DFT results

Compound	Space group	Method	ρλ product along the least favorable axis [×10⁻¹⁶ Ω m²]
Ni2 Rh3 Sr1	P6/mmm	r2SCAN meta-GGA	10.0